Calculated properties

crystal & space group & case & method & nearest-neighbour Sb–Se distance, charge state 0 [Å] & antimony displacement from the lattice site in the 0 charge state [Å] & nearest-neighbour Sb–Se distance, charge state -1 [Å] & antimony displacement from the lattice site in the -1 charge state [Å] \\
\hline
MgZnSe2 & P-4m2 & Sb on Zn's site, an ordered alloy & DD-RSH-CAM & 2.71 & 0.80 & 2.75 & 0.93 \\